Simulation summary

Compound & Case & Method & Remark & Quadrupole coupling C_Q of ¹⁷O [MHz] \\
\hline
low-density a-InGaZnO$_{4}$ model with ρ = 5.24 g·cm⁻³ & O atom (bonded to 2 In and 1 Ga at 1.89 to 2.14 Å), pristine structure from quench run 1 & r²SCAN with semicore states & such values missed their lab check; a learned potential made the glass & 4.84 \\